Calculated properties

CaTi2In4 [I4/mmm] was studied in r2SCAN+SOC, where its electronic density of states near the Fermi level (within about 0.4 eV) equals 0.772 states/eV per atom.